DFT results

formula; space group; functional; site-resolved magnetic moment (Gd) [Bohr magnetons]
Ca3GdTi4O12; Pm; r2SCAN+U; 6.85